Simulation summary

optB88-vdW//rev-vdW-DF2 run on H-transfer step from adsorbed CH3CH2O to the Ru(0001) surface, CH3CH2O* → CH3CHO* + H* (remark: not checked against measurements) finished: reaction energy relative to isolated adsorbed species, without coadsorbate interactions = 0.10 eV
optB88-vdW//rev-vdW-DF2 run on O-transfer step from adsorbed HCOO to the Mo(111) surface, HCOO* → HCO* + O* (remark: not checked against measurements) finished: reaction energy relative to isolated adsorbed species, without coadsorbate interactions = -0.25 eV